DFT results

Q: What does PBEsol on r²SCAN+rVV10 geometries give for an anatase cell of 8 TiO$_{2}$ units in which boron replaces 1 of the titanium atoms and fluorine replaces 1 of the oxygen atoms (most stable configuration found, fully relaxed cell, P1 symmetry, ideal anatase axes with a ≤ b) (remark: not checked against measurements)?
A: The site-averaged aa component of the B Born effective charge tensor is 2.88 e, the average Born effective charge of B along the b axis is 2.26 e, the mean boron Born dynamical charge along c is 2.97 e, the site-averaged aa component of the Ti Born effective charge tensor is 6.01 e, the average Born effective charge of Ti along the b axis is 5.75 e and the mean titanium Born dynamical charge along c is 5.58 e.